Computed values

## CaCd$_2$Zn$_2$Te$_5$ (calcium cadmium zinc telluride) in R3m, No. 160, [0001] axis strained uniaxially by +1.5%
DFT-PBEsol results
minimum optical phonon frequency ω$_{min}$ at the Γ point (imaginary modes negative): 10.72 cm-1

## Sc3RuAg2 in P4/mmm, +2% uniaxial strain along [001]
DFT-r2SCAN results
minimum optical phonon frequency ω$_{min}$ at the Γ point (imaginary modes negative): 74.98 cm-1